Computed values

1. Ga3ScAl2N6 [P31m]: MACE-MPA-0+D3(BJ) (machine-learned potential) bulk modulus 169 GPa
2. Al3NiRhIr [P4mm]: PET-OMat-S (machine-learned potential) bulk modulus 190 GPa
3. PbMg2O4 [Fd-3m]: LDA bulk modulus 146 GPa
4. SrLi4N2 [I41/amd]: MACE-MPA-0 (machine-learned potential) bulk modulus 50 GPa
5. Zn3MgO4 [Pm-3m]: MACE-MPA-0 (machine-learned potential) bulk modulus 174 GPa
6. K3NaTe2O6 [P-3]: MACE-MPA-0 (machine-learned potential) bulk modulus 27 GPa
7. GaIn3SbP3 [R3m]: PET-MAD-S 1.6 (machine-learned potential) bulk modulus 61 GPa
8. Sn3SiS8 [C2]: PET-OMAD-S (machine-learned potential) bulk modulus 14 GPa
9. Nb4Hf2B3C2 [C2]: PET-OMat-S (machine-learned potential) bulk modulus 198 GPa
10. GeSi3C3Sn [Cm]: PET-MAD-S 1.6 (machine-learned potential) bulk modulus 151 GPa
11. Cd2RbCsBr6 [Fm-3m]: PET-OMat-S (machine-learned potential) bulk modulus 25 GPa
12. Al3Ga3Sb2As4 [P3m1]: PET-OMAD-S (machine-learned potential) bulk modulus 59 GPa